Calculated properties

Sr3PbTeSe3 in Pm-3m, #221
functional: r2SCAN+rVV10
remark: with spin-orbit coupling
E_hull (compound itself excluded from the hull): 83 meV per atom

Sn3VMo3SbO16 in Pm
functional: r2SCAN
E_hull (compound itself excluded from the hull): 91 meV per atom

Mg6TiO8 in Cmcm, #63
functional: HSE06
E_hull (compound itself excluded from the hull): 30 meV per atom

SmPt3Ge in P4/nmm, #129
functional: r2SCAN
E_hull (compound itself excluded from the hull): 19 meV per atom
DOS(EF): 0.42 per eV per atom

Mg8CdMo15O32 in Cm, #8
functional: r2SCAN+U
E_hull (compound itself excluded from the hull): 20 meV per atom

SrZr4N5 in C2/m, #12
functional: r2SCAN
E_hull (compound itself excluded from the hull): 67 meV per atom
DOS(EF): 0.24 per eV per atom

Zn4PoSe3 in I-42m, #121
functional: r2SCAN
remark: with spin-orbit coupling
E_hull (compound itself excluded from the hull): 34 meV per atom

Rb6Cu3MnTa2Se4S8 in Fddd, #70
functional: r2SCAN
E_hull (compound itself excluded from the hull): 84 meV per atom
E_coh: 3.95 eV atom⁻¹
DOS(EF): 0.14 per eV per atom

La3Pd15Bi2 in P63/mmc, #194
functional: r2SCAN
remark: with spin-orbit coupling
E_hull (compound itself excluded from the hull): 44 meV per atom

Ca17CuMo5ReO36 in P1, #1
functional: r2SCAN
E_hull (compound itself excluded from the hull): 19 meV per atom

Mg5Ta4O15 in P1, #1
functional: r2SCAN
E_hull (compound itself excluded from the hull): 77 meV per atom
E_coh: 6.49 eV atom⁻¹

PbHfO3 in R-3c
functional: r2SCAN+U
remark: with spin-orbit coupling
E_hull (compound itself excluded from the hull): 49 meV per atom